Calculated properties

Calculations on a (130)-oriented surface of Lu7Y8RuO16(O2)8 in Cm, monoclinic with r2SCAN meta-GGA yield an E_surf of 1.1 J/m^2.